Calculated properties

We ran vdW-DF2 on Ba2CuGe2O7 (P-421m) and found that its largest atomic spin magnetic moment is 0.612 μ_B.